Simulation summary

r2SCAN on HSE06 geometries gives Ga on Al's site in α-Al2O3 in R-3c (charge -1, spin 1/2, about C3 symmetry, nucleus: O with 4 Al at 1.82 to 2.03 Å, 4.2 Å from the atom with the most spin, mean of 3 alike) (remark: this charge is never the stable one; in a test radical the isotropic part was over 25% off the all-electron value) a ¹⁷O A_iso of -11.3 MHz and a ¹⁷O anisotropic hfi parameter (A∥ − a)/2 of -0.68 MHz.

PBEsol on HSE06 geometries predicts that the point defect V_{Si} in low quartz (SiO2) (charge -3, spin 1/2, about C1 symmetry, nucleus: O with 2 Si at 1.61 to 1.62 Å, part of the defect, 3.55 Å from the atom with the most spin) (remark: HSE06, which gave the structure, may spread the hole too far) has a ¹⁷O A_iso of 0.09 MHz, a ¹⁷O anisotropic hfi parameter (A∥ − a)/2 of -0.18 MHz, a ¹⁷O nuclear quadrupole coupling e²Qq/h of -5.74 MHz and a ∫(ρ↑ − ρ↓) dV over the atom's Voronoi cell of 0.000 electrons.